formula  system  method  remark  298 K reaction enthalpy [eV]
reaction 2 Ru(Me-amd)2(CO)2(g) + 3 SiH3N(CH3)2(g) → Ru2Si3(s) + 4 CH3NCCH2(g) + 3 CH3NCH2(g) + 4 HCN(g) + 4 CO(g) + 12 H2(g)  Me-amd: N,N'-dimethylacetamidinate  ωB97M(2) with measured sublimation enthalpies and rev-vdW-DF2's formation energy of the solid  the same calculation in ωB97M-V missed its lab check  15.75